{"compound": "AuAlSe2", "space_group": "P-4m2, #115", "method": "r²SCAN+rVV10", "energy of formation [eV per atom]": -0.34}
{"compound": "Ga2InAsSb2", "space_group": "Imm2, #44", "method": "AM05", "remark": "doubtful: it includes the strain energy of another functional's geometry", "energy of formation [eV per atom]": -0.14}
{"compound": "Cs2MgC2O6", "space_group": "R-3m, #166", "method": "DFT-r2SCAN", "remark": "doubtful: it relaxed to a cell whose proportions differ from the given one's by over 8%", "energy of formation [eV per atom]": -2.02}
{"compound": "Hf2MoPd", "space_group": "Fm-3m, #225", "method": "MS2", "energy of formation [eV per atom]": -0.44}
{"compound": "BaMgO2", "space_group": "P3121", "method": "DFT-HSE06", "energy of formation [eV per atom]": -2.63}
{"compound": "Y2SSeH2", "space_group": "P-3m1, #164", "method": "vdW-DF3-opt2", "energy of formation [eV per atom]": -1.63}
{"compound": "SrCaAuP", "space_group": "F-43m, #216", "method": "DFT (LDA)", "energy of formation [eV per atom]": -0.94}
{"compound": "Au2CdSiTe4", "space_group": "I-42m, #121", "method": "PET-MAD-S 1.6 (machine-learned potential)", "energy of formation [eV per atom]": -0.15}
{"compound": "Ag2GeTeO6", "space_group": "R3, #146", "method": "MACE-MPA-0 (machine-learned potential)", "energy of formation [eV per atom]": -1.06}
{"compound": "half-Heusler TiIrAs", "space_group": "F-43m, #216", "method": "DFT (LDA)", "energy of formation [eV per atom]": -0.83}
{"compound": "ordered CsZnAs0.5Sb0.5", "space_group": "P-6m2, #187", "method": "GAM", "energy of formation [eV per atom]": -0.22}
{"compound": "InGa2Zn", "space_group": "R-3m, #166", "method": "PET-MAD-S 1.6 (machine-learned potential)", "energy of formation [eV per atom]": 0.12}
{"compound": "Pb2MnO3", "space_group": "Immm", "method": "DFT-HSE06", "remark": "not the ground state", "energy of formation [eV per atom]": -1.04}
{"compound": "Cu2CoSiSe4", "space_group": "I-42m", "method": "DFT-PBEsol", "energy of formation [eV per atom]": -0.21}
{"compound": "TaNi3Al2", "space_group": "P4/mmm, #123", "method": "DFT-r2SCAN", "energy of formation [eV per atom]": -0.51}
{"compound": "Ta2TiSi2C5", "space_group": "P3m1, #156", "method": "OFR2", "energy of formation [eV per atom]": -0.13}
{"compound": "barium zirconium sulfide", "space_group": "Cmmm, #65", "method": "r²SCAN+SOC", "energy of formation [eV per atom]": -2.11}
{"compound": "cubic lithium bismuthide", "space_group": "Fm-3m, #225", "method": "RPA@r²SCAN", "remark": "doubtful: it includes the strain energy of another functional's geometry", "energy of formation [eV per atom]": -0.64, "experiment": "formation enthalpy = -230 kJ/mol"}
{"compound": "CaInN", "space_group": "P4/nmm, #129", "method": "DFT-r2SCAN", "energy of formation [eV per atom]": -0.68}
{"compound": "BaPdBi2", "space_group": "Cmcm, #63", "method": "PET-MAD-S 1.6 (machine-learned potential)", "energy of formation [eV per atom]": -0.78}
{"compound": "Rb2PdCdHgCl8", "space_group": "Cm, #8", "method": "PET-OMat-S (machine-learned potential)", "energy of formation [eV per atom]": -1.30}
{"compound": "cubic spinel cadmium indate", "method": "MACE-MPA-0 (machine-learned potential)", "energy of formation [eV per atom]": -1.61}
{"compound": "ordered Ta0.5Nb1.5GaB", "space_group": "Cm, #8", "method": "DFT-r2SCAN", "energy of formation [eV per atom]": -0.51}
{"compound": "Ta2NbAsP2", "space_group": "Amm2, #38", "method": "optB88-vdW", "remark": "doubtful: it includes the strain energy of another functional's geometry", "energy of formation [eV per atom]": -0.80}
{"compound": "ordered W0.5Mo0.5Se0.25S1.75", "space_group": "P1, #1", "method": "rVV10", "energy of formation [eV per atom]": -0.88}
{"compound": "RbLi5O6", "space_group": "Imm2", "method": "vdW-DF2", "energy of formation [eV per atom]": -1.57}
{"compound": "TiNbCN", "space_group": "P21/m, #11", "method": "DFT (LDA)", "remark": "doubtful: it includes the strain energy of another functional's geometry", "energy of formation [eV per atom]": -1.32}
{"compound": "TiNbSi2As2", "space_group": "P4mm, #99", "method": "SevenNet-0 (machine-learned potential)", "energy of formation [eV per atom]": -0.65}
{"compound": "GaSc3Se3Te3", "space_group": "Pm, #6", "method": "r²SCAN+rVV10", "energy of formation [eV per atom]": -1.36}
{"compound": "BaLa2Ag", "space_group": "P4mm, #99", "method": "DFT-PBEsol", "energy of formation [eV per atom]": -0.06}
{"compound": "ordered K0.5Na0.5ZnBi", "space_group": "P4mm, #99", "method": "PET-MAD-S 1.6 (machine-learned potential)", "energy of formation [eV per atom]": -0.32}
{"compound": "MgRh2Si", "space_group": "P4/mmm", "method": "rSCAN", "energy of formation [eV per atom]": -0.75}